Computed values

Formula & Symmetry & Functional & Remark & Energy relative to the F222 order [meV/atom] \\
\hline
TiNiAl4 & P-1 & r2SCAN+rVV10 & doubtful: it includes the strain energy of another functional's geometry & -104.1 \\